crystal & case & theory & remark & transition level above valence band of monolayer WS2 (+1/0) [eV] & transition level below conduction band of monolayer WS2 (+1/0) [eV] & transition level above valence band of amorphous HfO2 (+1/0) [eV] & transition level below conduction band of amorphous HfO2 (+1/0) [eV] \\
\hline
W substituting for Hf near the interface of amorphous HfO2 on single-layer WS2 & d = 2.8 Å from interface 1 into a-HfO2, local coordination 6 × O & HSE06+D3(BJ) & one site in one model; one charge is only metastable; not converged with the cell's size; this method missed its lab check & 2.95 & -0.89 & 4.23 & 1.32 \\